NH₃ overlayer on Ir(211) (1.09 nm² cell) was studied in rev-vdW-DF2 (remark: at best metastable in rev-vdW-DF2), where its work function (9.1 per nm²) equals 2.43 eV and its mean Bader charge per adsorbate (9.1 per nm²) equals -0.01 e.
an adlayer of (CH3)3CN on Si-terminated hexagonal MoSi2(10-11) (1.07 nm² cell) was studied in rev-vdW-DF2 (remark: the surface itself rearranges; a forced packing, past saturation; may be far too high, as forms that rebuild the surface were set aside), where its work function (5.6 per nm²) equals 2.99 eV and its mean Bader charge per adsorbate (5.6 per nm²) equals -1.49 e.
Within rev-vdW-DF2, CH/NbSi₂(101̄2) adlayer system with Si termination (1.53 nm² cell) is found to have a work function (0.7 per nm²) of 4.88 eV, a mean Bader charge per adsorbate (0.7 per nm²) of -1.71 e, a work function (2.0 per nm²) of 4.74 eV, a mean Bader charge per adsorbate (2.0 per nm²) of -1.74 e, a work function (3.9 per nm²) of 4.51 eV and a mean Bader charge per adsorbate (3.9 per nm²) of -1.61 e.
Within rev-vdW-DF2, a layer of Ru adatoms on the Ru(101̄1) surface (0.93 nm² cell) (remark: lies above a mixture of thinner and denser layers in rev-vdW-DF2) is found to have a work function (11.9 per nm²) of 4.99 eV and a mean Bader charge per adsorbate (11.9 per nm²) of -0.05 e.